Computed values

formula, case, method, remark, ¹⁷O NMR quadrupolar coupling parameter C_Q [MHz], η (EFG)
amorphous InGaZnO4 (cooled at 270 K/ps), "O atom (bonded to 1 In, 1 Ga and 1 Zn at 1.85 to 2.07 Å), defect-free, quenched sample 5", r2SCAN, such values missed their lab check; a learned potential made the glass, 4.43, 0.16